Calculated properties

Task: estimate the r2SCAN+rVV10 with HSE06 band edges result for a Cr(Mg) center in MgZnSe2 (P-4m2, #115) (alloy with an ordered atomic arrangement) (remark: less sure for a partly filled d or f shell; a charge may not be stable; the host's gap may be too narrow; this method missed its lab check).
Answer: transition level ε(2+/+) measured from the VBM 0.29 eV and transition level ε(2+/+) measured down from the CBM 2.65 eV

Task: estimate the HISS result for interstitial Cu in α-Al2O3 (R-3c) (net spin 1 μB at charge +2 and 0 μB at charge +1) (remark: this method missed its lab check).
Answer: transition level ε(2+/+) measured from the VBM 3.43 eV and transition level ε(2+/+) measured down from the CBM 6.01 eV

Task: estimate the DD-r2SCAN result for an Al(C) center in 4H-SiC (at a hexagonal (h) C lattice site, total spin moment 1 μB in the 0 charge state and 0 μB in the -1 charge state, a metastable rather than ground state in the -1 charge state) (remark: the same atoms are lower as another defect).
Answer: transition level ε(0/−) measured from the VBM 2.01 eV and transition level ε(0/−) measured down from the CBM 1.49 eV
Measurements on SiC (4H, P63mc) find a defect level above the valence band of 0.23 eV (for Al, acceptor) and a defect level above the valence band of 200 meV, or 0.2 eV (for Al, acceptor, approximate).

Q: What does HISS give for the Va(N)–C(Si) center in β-Si3N4 (P6_3/m, #176) (nitrogen site having 3 silicon neighbours, mean distance 1.74 Å, excess of spin-up over spin-down worth 0 μB at charge -1 and 1 μB at charge -2, charge -2 relaxed to a metastable form) (remark: this method missed its lab check)?
A: The transition level ε(−/2−) measured from the VBM is 6.14 eV and the transition level ε(−/2−) measured down from the CBM is 0.49 eV.

Task: estimate the r2SCAN+rVV10 with HSE06 band edges result for interstitial W in stibnite Sb2S3 (Pnma) (remark: a lower state may be missing; spin-orbit coupling matters here, and is left out; less sure for a partly filled d or f shell; an unsure finite-size correction).
Answer: transition level ε(6+/5+) measured from the VBM 0.77 eV and transition level ε(6+/5+) measured down from the CBM 1.06 eV

Q: What does DFT (r2SCAN) give for the N(i)–Sc(Ga) center in wurtzite GaN (P6_3mc, #186) (net magnetization 1 μB (q = 0), 0 μB (q = -1)) (remark: this method missed its lab check)?
A: The transition level ε(0/−) measured from the VBM is 1.85 eV and the transition level ε(0/−) measured down from the CBM is 0.52 eV.

Q: What does HISS give for the Va(Ge)–C(Si) center in zinc blende SiGe (ordered compound, not a random alloy, M_tot(q = -1) = 1 μB, M_tot(q = -2) = 0 μB) (remark: the same atoms are lower as another defect; this method missed its lab check)?
A: The transition level ε(−/2−) measured from the VBM is 1.15 eV and the transition level ε(−/2−) measured down from the CBM is 0.20 eV.

Q: What does hybrid DFT (HSE06) give for a Pt(i) center in zinc blende AlP (remark: a lower state may be missing; spin-orbit coupling matters here, and is left out; less sure for a partly filled d or f shell; this method missed its lab check)?
A: The transition level ε(+/0) measured from the VBM is 0.50 eV and the transition level ε(+/0) measured down from the CBM is 1.78 eV.

Task: estimate the DD-r2SCAN result for the Sr(Zr)–Nb(Zr) center in baddeleyite (ZrO2) (most favourable atomic arrangement for each defect charge) (remark: the pair may not be bound; not checked against measurements).
Answer: transition level ε(2−/3−) measured from the VBM 5.26 eV, pressure coefficient of ε(-2/-3) − EV 39 meV/GPa and ∂(E_CBM − ε(-2/-3))/∂P -37 meV/GPa

Q: What does hybrid DFT (HSE06) give for a Sb(Ti) center in rhombohedral BaTiO3 (remark: the host's gap is unsure; this method missed its lab check)?
A: The transition level ε(+/0) measured from the VBM is 3.49 eV and the transition level ε(+/0) measured down from the CBM is 0.66 eV.

Task: estimate the DD-RSH-CAM result for an Ag(i) center in cubic BN (remark: a lower state may be missing; not converged with the cell's size; less sure for a partly filled d or f shell; this method missed its lab check).
Answer: transition level ε(3+/2+) measured from the VBM 0.43 eV and transition level ε(3+/2+) measured down from the CBM 6.11 eV

Q: What does hybrid DFT (HSE06) give for a Si(i) center in GeAsSe (Pnna, #52) (remark: a lower state may be missing; the guest may have taken a host atom's site; this method missed its lab check)?
A: The transition level ε(0/2−) measured from the VBM is 1.73 eV and the transition level ε(0/2−) measured down from the CBM is 0.56 eV.

Task: estimate the dielectric-dependent range-separated hybrid r2SCAN result for an adatom of Cl on the Se face on free-standing monolayer MoSSe (Janus 2H) (remark: such values missed their lab check).
Answer: transition level ε(+/0) measured from the VBM 0.28 eV, transition level ε(+/0) measured down from the CBM 2.32 eV, vacuum-referenced (+1/0) charge transition level -6.06 eV, transition level ε(0/−) measured from the VBM 1.16 eV, transition level ε(0/−) measured down from the CBM 1.43 eV and vacuum-referenced (0/-1) charge transition level -5.18 eV

Q: What does DFT (r2SCAN) give for the Al(Hf)–Al(Hf) center in monoclinic HfO2 (P2_1/c, #14) (net magnetization 0 μB (q = 0), 1 μB (q = -1), metastable geometry for q = -1) (remark: one charge is never the lowest (negative U); this method missed its lab check)?
A: The transition level ε(0/−) measured from the VBM is 1.31 eV and the transition level ε(0/−) measured down from the CBM is 3.27 eV.

Q: What does r2SCAN with HSE06 band edges + a polaron self-interaction correction give for a Gd(Si) center in hafnon (HfSiO4) (remark: a charge may not be stable; the host's gap may be too narrow; the carriers probably lie mostly on the host's atoms; this method missed its lab check; 4f levels left out)?
A: The transition level ε(0/−) measured from the VBM is 2.32 eV and the transition level ε(0/−) measured down from the CBM is 4.93 eV.

Task: estimate the DFT (r2SCAN) result for an extra Ge atom in amorphous hydrogenated SiC (SiC:H) containing 42% H (ensemble mean over amorphous models, lowest-energy site in each) (remark: not checked against measurements; the glass is a bond-switching model; charge or spin leaves the guest in some cells; a charge between them is left out, as it didn't stay on the guest; inside a band).
Answer: transition level ε(2+/0) measured from the VBM -0.04 eV

Task: estimate the r2SCAN with HSE06 band edges result for a B(S) center in zinc blende ZnS (F-43m, #216) (remark: the host's gap may be too narrow).
Answer: transition level ε(0/−) measured from the VBM 1.65 eV, transition level ε(0/−) measured down from the CBM 1.73 eV, transition level ε(−/2−) measured from the VBM 2.57 eV and transition level ε(−/2−) measured down from the CBM 0.80 eV

Q: What does DD-RSH-CAM give for a Pd(i) center in GaAl7N8 (Cm, #8) (alloy with an ordered atomic arrangement) (remark: a lower state may be missing; less sure for a partly filled d or f shell; this method missed its lab check)?
A: The transition level ε(3+/2+) measured from the VBM is 0.52 eV, the transition level ε(3+/2+) measured down from the CBM is 5.46 eV, the transition level ε(2+/+) measured from the VBM is 1.99 eV and the transition level ε(2+/+) measured down from the CBM is 4.00 eV.

Task: estimate the hybrid DFT (HSE06) result for an Au(i) center in Bi3SbTe6 (R-3m, #166) (alloy with an ordered atomic arrangement) (remark: a lower state may be missing; spin-orbit coupling matters here, and is left out; less sure for a partly filled d or f shell; a charge may not be stable; this method missed its lab check).
Answer: transition level ε(+/−) measured from the VBM 0.69 eV and transition level ε(+/−) measured down from the CBM 0.03 eV

Task: estimate the r2SCAN with HSE06 band edges result for Ba on Nb's site in B-Nb2O5 (C2/c) (remark: the host's gap is unsure; the carriers probably lie mostly on the host's atoms).
Answer: transition level ε(3+/+) measured from the VBM 1.32 eV, transition level ε(3+/+) measured down from the CBM 2.75 eV, transition level ε(+/0) measured from the VBM 1.40 eV, transition level ε(+/0) measured down from the CBM 2.66 eV, transition level ε(0/−) measured from the VBM 1.80 eV and transition level ε(0/−) measured down from the CBM 2.26 eV

Task: estimate the DD-RSH-CAM result for a Ti(B) center in cubic BAs (remark: less sure for a partly filled d or f shell; this method missed its lab check).
Answer: transition level ε(0/−) measured from the VBM 1.32 eV and transition level ε(0/−) measured down from the CBM 0.47 eV

Task: estimate the G0W0 from r2SCAN + r2SCAN+rVV10 relaxation energies result for a N(i) center in Al2SbAs (P-4m2, #115) (alloy with an ordered atomic arrangement) (remark: a lower state may be missing; spin-orbit coupling matters here, and is left out; a charge may not be stable; not converged with the cell's size; not checked against measurements).
Answer: transition level ε(2−/3−) measured from the VBM 1.20 eV

Task: estimate the hybrid DFT (HSE06) result for Na on Mg's site in MgZn3Se4 (P-43m) (an ordered alloy) (remark: not converged with the cell's size; a lower state may be missing; a charge may not be stable; the host's gap may be too narrow; not checked against measurements).
Answer: transition level ε(+/0) measured from the VBM 0.20 eV, transition level ε(+/0) measured down from the CBM 2.44 eV, transition level ε(0/−) measured from the VBM 0.26 eV and transition level ε(0/−) measured down from the CBM 2.38 eV

Q: What does DFT (r2SCAN) give for the H(i)–Sc(Hf) center in HfZrO4 (Pc, #7) (net magnetization 1 μB (q = -1), 0 μB (q = -2)) (remark: one charge is never the lowest (negative U); this method missed its lab check)?
A: The transition level ε(−/2−) measured from the VBM is 2.24 eV and the transition level ε(−/2−) measured down from the CBM is 2.23 eV.